Computed values

compound & symmetry & system & functional & volume [Å³ per atom] \\
\hline
NbTi3C4 & R-3m & -2% biaxial strain in the (0001) plane & LDA & 9.7 \\
ordered In0.25Ga0.5Sc0.25N & P-42m & ε_[100] = -2%, uniaxial & GFN1-xTB (tight binding) & 11.9 \\